Computed values

Calculations on a freestanding (100)-oriented tetragonal Hf0.5Zr0.5O2 (P42/nmc) thin film with a thickness of 4 cation layers (Miller indices referred to a 3.6 × 3.6 × 5.2 Å cell, alternating Hf and Zr planes, clean surface) with PBEsol on r²SCAN+rVV10 geometries (remark: not checked against measurements; the film left that phase as it relaxed, and what it became depends on the search) yield a surface excess energy per unit area relative to the parent crystal, averaged over both sides of 1.121 J m-2, an excess energy over the monoclinic bulk crystal (space group P21/c) of 755.4 meV per cation and an absolute difference in E_vac between the top and bottom surfaces of 0.00 eV. With PBEsol on r²SCAN+rVV10 geometries, we obtain for anatase TiO2 (112) (bulk I41/amd, free-standing slab, 2 cation layers) (before adsorption) (remark: not checked against measurements; the film left that phase as it relaxed, and what it became depends on the search) a surface excess energy per unit area relative to the parent crystal, averaged over both sides of 0.636 J m-2 and an absolute difference in E_vac between the top and bottom surfaces of 0.00 eV. With one-shot HSE06 on r²SCAN+rVV10 orbitals and geometries, we obtain for a free-standing (011) film of 8 cation layers cut from polar orthorhombic (Pca21) HfO2 (polar axis c, with 1 × (O replaced by 2 Cl) on each face per 37 Å² cell) (remark: not checked against measurements; includes the effect of the field from its faces' net charge; it may have no barrier to the lower form; only metastable) a surface excess energy per unit area, averaged over the top and bottom surfaces and referenced to the crystal and free HCl and H2O at 0 K of 0.745 J m-2 and a ΔE vs. bulk m-phase (P21/c) and free HCl and H2O at 0 K of 287.7 meV per cation. With PBEsol on r²SCAN+rVV10 geometries, we obtain for a substrate-free ZrO2 film with a thickness of 5 cation layers, cut parallel to the (111) plane of the polar Pca21 crystal (polar c axis, coverage of 1 HF per 46 Å² on each face) (remark: not checked against measurements; includes the effect of the field from its faces' net charge; it may have no barrier to the lower form; only metastable) a surface excess energy per unit area relative to the parent crystal and gaseous HF at 0 K, averaged over both sides of 0.619 J m-2, an E_rel w.r.t. monoclinic P21/c bulk and HF(g) at 0 K of 229.1 meV per cation and a reaction energy per HF taken up by the bare film (negative if exothermic) of -1.919 eV. With LDA on r²SCAN+rVV10 geometries, we obtain for a free-standing (0001) film of 10 cation layers cut from wurtzite (P63mc) GaN (bare) (remark: not checked against measurements; the relaxation didn't fully converge; unsure, as the film's gap is nearly or fully closed in r2SCAN+rVV10; includes the effect of the field from its faces' net charge) a surface excess energy per unit area relative to the parent crystal, averaged over both sides of 3.278 J m-2 and an energy relative to bulk wurtzite (P63mc) of 359.4 meV per cation.